Simulation summary

WC gives F₆ScZr (space group Fm3̄m) a density of states within about 0.4 eV of the Fermi energy of 0.578 states/eV per atom.